According to r²SCAN with the gap of HSE06, with independent particles, beta-dialuminium titanium pentaoxide has a largest principal refractive index in the long-wavelength limit of 1.96 and an oscillator energy in the single-oscillator model of refractive index dispersion of 9.2 eV.
According to r²SCAN with the gap of HSE06, with independent particles, AlB2BiO6 [R-3] has a largest principal refractive index in the long-wavelength limit of 1.98 and an oscillator energy in the single-oscillator model of refractive index dispersion of 9.3 eV.
According to r²SCAN with the gap of HSE06, with independent particles, GeSiO4 [P3121] has a largest principal refractive index in the long-wavelength limit of 1.60 and an oscillator energy in the single-oscillator model of refractive index dispersion of 13.4 eV.
At the r²SCAN with the gap of HSE06, with independent particles level, h-yttrium indate shows a largest principal refractive index in the long-wavelength limit of 1.95 and an oscillator energy in the single-oscillator model of refractive index dispersion of 8.7 eV.